First-principles data

Compound	Space group	Functional	Result
C8H8Ag2N6O11Zn	P-1	r2SCAN+rVV10	hole density-of-states effective mass 11 mₑ; valence-band effective DOS at 300 K 9.5e+20 cm⁻³; VB1–VB2 splitting 0.00 eV
AgMgBr4	P-1	r2SCAN+rVV10	hole density-of-states effective mass 5.3 mₑ; valence-band effective DOS at 300 K 3e+20 cm⁻³; energy separation to the next valence band of the same spin 0.02 eV
Pb2ZnO2I2	C2/m	r2SCAN+rVV10	hole density-of-states effective mass 1.4 mₑ; valence-band effective DOS at 300 K 4e+19 cm⁻³; VB1–VB2 splitting 0.14 eV
GeSi2As3	C2/m	r2SCAN+rVV10	hole density-of-states effective mass 1.6 mₑ; valence-band effective DOS at 300 K 5.2e+19 cm⁻³; VB1–VB2 splitting 0.36 eV